First-principles data

According to r²SCAN+U, Fe2O2(TeO3) (space group P21/c) has a bulk over shear modulus of 1.77, a longitudinal sound speed of 5.85 km/s, a transverse sound speed of 3.32 km/s, a mean sound speed of 3.69 km/s, a Debye temperature of 472 K and a minimum lattice thermal conductivity of 1.3 W/(m K).